Calculated properties

When the formation of Mo(acac)2* + acac* from Mo(acac)3* on Mo(110) (acac: acetylacetonate) is calculated with rev-vdW-DF2 (remark: this method puts whole depositions too far uphill), the surface reaction energy ΔE, each adsorbate in its own cell is -1.11 eV. When the elementary step Al(N(CH3)2)(CH3)* → Al(CH3)* + N(CH3)2* over γ-TiAl(110) with Al termination is calculated with r2SCAN+rVV10//rev-vdW-DF2 (remark: this method puts whole depositions too far uphill; the slab's lower magnetic state isn't used), the surface reaction energy ΔE, each adsorbate in its own cell is 0.23 eV. We ran r2SCAN+rVV10//rev-vdW-DF2 on CH2C* dissociation to CHC* + H* on the IrAl(110) surface exposing both Al and Ir (remark: not checked against measurements) and found that its surface reaction energy ΔE, each adsorbate in its own cell is -0.23 eV. When CH2NH2* decomposition to CH2* + NH2* on an Ni-terminated δ-Ni2Si(100) slab with axes labelled so that b < a < c is calculated with optB88-vdW//rev-vdW-DF2 (remark: not checked against measurements), the surface reaction energy ΔE, each adsorbate in its own cell is -0.23 eV.